Calculated properties

formula  symmetry  theory  formation energy [eV/atom]
cubic barium indium niobate  Fm-3m, no. 225  r2SCAN+rVV10  -2.98
cubic trilithium tantalate  I-43m, no. 217  DFT-r2SCAN  -2.71
monoclinic Ni12Sn3Te2  C2/m, no. 12  DFT-r2SCAN  -0.14
orthorhombic BaThS3  Pnma, no. 62  r2SCAN+rVV10  -2.38
Y5In3  P63/mcm  DFT-PBE  -0.43
orthorhombic Y2Zr3Si3  Cmcm, no. 63  DFT-r2SCAN  -0.79
tetragonal dilithium cyanamide  I4/mmm, no. 139  DFT-r2SCAN  -0.77
hexagonal SrSi4O9  P-6c2, no. 188  DFT-PBEsol  -2.92
K2NaInBr6  P21/c  DFT-r2SCAN  -1.58
tetragonal LaRuPO  P4/nmm, no. 129  DFT-r2SCAN  -2.25
Al2Ti5N3  R-3m  DFT-r2SCAN  -1.42
hexagonal ThSnBr6  P-6, no. 174  r2SCAN+rVV10  -1.53